Calculated properties

TiBrCl (P4/nmm), (100) face, thickness t = 9.2 Å; DFT-PBEsol (remark: doubtful: the cells may differ in a second way, such as a distortion that only some of them made, so their differences needn't come from the stated change); electron affinity: 3.6 eV
Al6Ga2P7N (Cm); DFT-PBEsol; hole mass (harmonic mean over directions): 0.482 m_e